r2SCAN on r2SCAN+rVV10 geometries predicts that the reaction C=C + HBr → C(Br)-CH of one molecule with one C=C bond in hydrogenated a-C containing 36 atom % H (C$_{96}$H$_{54}$ supercell) (representative 1.32 Å C=C bond, attacked C with 3 C neighbours, partner C with 3 C neighbours at 116° and 126° to the double bond) (remark: barely checked against measurements; the glass is a bond-switching model; probably about 0.2 eV too low, to judge by coupled cluster on molecules) has an energy of the activated complex relative to the free gas and the bare glass of 2.29 eV.
r2SCAN on r2SCAN+rVV10 geometries gives the reaction Si-O + H2 → Si-H + H-O of one molecule with one Si-O bond in non-crystalline ZrSiO$_4$ (average of 3 typical bonds) (remark: barely checked against measurements; a learned potential made the glass; probably about 0.2 eV too low, to judge by coupled cluster on molecules; the search is unsure in glasses with a metal; at some sites the attacked bond doesn't fully break) an energy of the activated complex relative to the free gas and the bare glass of 2.58 eV.
r2SCAN on r2SCAN+rVV10 geometries predicts that the reaction Si-Si + CH3OH → Si-OCH3 + H-Si of one molecule with one Si-Si bond in a-Si:H supercell of composition H$_{12}$Si$_{108}$ (hydrogen atomic fraction 10%) (average of 3 typical bonds) (remark: barely checked against measurements; a learned potential made the glass; some cells of the glass have a lower form; probably about 0.2 eV too low, to judge by coupled cluster on molecules; many such bonds gave no path; at some sites the attacked bond doesn't fully break; at some sites a higher saddle may lie on the way) has an energy of the activated complex relative to the free gas and the bare glass of 3.22 eV.
PBE0-D3(BJ) on r2SCAN+rVV10 geometries predicts that the reaction Si-N + H2S → Si-SH + H-N of one molecule with one Si-N bond in amorphous SiOCN containing 11 atomic percent hydrogen (modeled as Si$_{40}$O$_{40}$N$_{18}$C$_{10}$H$_{14}$) (lowest identified by screening such bonds) (remark: barely checked against measurements; the glass is a bond-switching model; probably about 0.2 eV too low, to judge by coupled cluster on molecules; the attacked bond doesn't fully break) has an energy of the activated complex relative to the free gas and the bare glass of 0.06 eV.
r2SCAN on r2SCAN+rVV10 geometries predicts that the reaction Si-O + CH3OH → Si-OCH3 + H-O of one molecule with one Si-O bond in non-crystalline Si$_2$N$_2$O (attack on Si bonded to 1 O and 3 N, cleaving one typical 1.64 Å bond to O that bridges 2 Si at 128°) (remark: barely checked against measurements; a learned potential made the glass; probably about 0.2 eV too low, to judge by coupled cluster on molecules; the attacked bond doesn't fully break) has an energy of the activated complex relative to the free gas and the bare glass of 3.86 eV.
RPBE//r2SCAN+rVV10 gives the reaction Zn-O-H* + SiH(NMe2)3 → Zn-O-SiH(NMe2)2* + HNMe2 (next cycle's ligand exchange; following O-H* + ZnMe2 → O-ZnMe* + CH4 and then O-ZnMe* + H2O → O-Zn(OH)* + CH4; the grafted Zn is bonded to one O and one OH of the surface) on (101) surface of α-cristobalite SiO$_2$ with 4.9 Q³ silanols per nm² (1.63 nm² surface cell) (remark: r2SCAN+rVV10 missed its lab check on barriers; a higher saddle may lie on the way; the barrier may be largely the molecule's release from another site; the reference surface relaxed to a lower form) a saddle-point energy relative to the reactant asymptote of 0.44 eV.
r2SCAN on r2SCAN+rVV10 geometries predicts that the reaction Si-O + CH3OH → Si-OCH3 + H-O of one molecule with one Si-O bond in phosphorus-doped oxide (PSG) with 1 P per 8 Si (Si$_{32}$P$_4$O$_{74}$ cell) (site selected as typical, Si–O distance 1.61 Å, first shell of 4 O for the attacked Si and 2 Si for the leaving O, Si–O–Si = 162°) (remark: barely checked against measurements; the glass is a bond-switching model; probably about 0.2 eV too low, to judge by coupled cluster on molecules) has an energy of the activated complex relative to the free gas and the bare glass of 1.93 eV and an activation barrier ΔE‡ referenced to the molecule's most stable precursor state at the bond of 2.09 eV.
r2SCAN on r2SCAN+rVV10 geometries gives the reaction Nb-O + H2S → Nb-SH + H-O of one molecule with one Nb-O bond in non-crystalline Nb$_2$O$_5$ (lowest identified by screening such bonds) (remark: barely checked against measurements; a learned potential made the glass; probably about 0.2 eV too low, to judge by coupled cluster on molecules; the search is unsure in glasses with a metal; the molecule may have easier ways to react; the attacked bond doesn't fully break; a higher saddle may lie on the way) an energy of the activated complex relative to the free gas and the bare glass of 0.36 eV.
r2SCAN on r2SCAN+rVV10 geometries predicts that the reaction S-S + HBr → S-Br + H-S of one molecule with one S-S bond in non-crystalline GeS$_2$ (representative site, S–S bond 2.06 Å, attacked S bound to 1 S and 1 Ge, leaving S bound to 1 S and 1 Ge at 102° to the bond) (remark: barely checked against measurements; a learned potential made the glass; probably about 0.2 eV too low, to judge by coupled cluster on molecules; the highest of 2 saddles; a higher saddle may lie on the way) has an energy of the activated complex relative to the free gas and the bare glass of 1.41 eV and an activation barrier ΔE‡ referenced to the molecule's most stable precursor state at the bond of 1.65 eV.
RPBE//r2SCAN+rVV10 gives the reaction O-H* + MoCl5 → O-MoCl4* + HCl (first ligand exchange) on hydroxylated m-HfO$_2$($\bar{1}$11), OH_t = 2.3 nm⁻² and OH_br = 2.3 nm⁻² (t = terminal, br = bridging) (surface cell area 1.31 nm²) (remark: r2SCAN+rVV10 missed its lab check on barriers; a higher saddle may lie on the way; a lower path may exist) a ΔE$_{TS}$ with reactants at infinite separation as reference of 0.36 eV and a backward barrier from the adsorbed products of 1.02 eV.
rev-vdW-DF2 on r2SCAN+rVV10 geometries predicts that the reaction Si-O + H2S → Si-SH + H-O of one molecule with one Si-O bond in non-crystalline HfSiO$_4$ (lowest identified by screening such bonds) (remark: barely checked against measurements; a learned potential made the glass; probably about 0.2 eV too low, to judge by coupled cluster on molecules; the search is unsure in glasses with a metal; the molecule may have easier ways to react; the attacked bond doesn't fully break; a higher saddle may lie on the way) has an energy of the activated complex relative to the free gas and the bare glass of 0.09 eV.
PBE0-D3(BJ) on r2SCAN+rVV10 geometries gives the reaction Si-H + CH3OH → Si-OCH3 + H2 of one molecule with one Si-H bond in hydrogenated amorphous silicon carbide (a-SiC:H, 42 at.% H, Si$_{40}$C$_{44}$H$_{60}$ cell) (one representative 1.49 Å bond, attacked Si coordinated by 1 H and 3 C, leaving H by 1 Si) (remark: barely checked against measurements; the glass is a bond-switching model; probably about 0.2 eV too low, to judge by coupled cluster on molecules) an energy of the activated complex relative to the free gas and the bare glass of 2.46 eV and an activation barrier ΔE‡ referenced to the molecule's most stable precursor state at the bond of 1.90 eV.